| compound | space group | functional | mean distance d_avg of the 10 nearest atoms from the Sn site [Å] |
|---|---|---|---|
| monoclinic niobium tungsten tin silicide (NbW2SnSi5) | Cm | r2SCAN | 2.800 |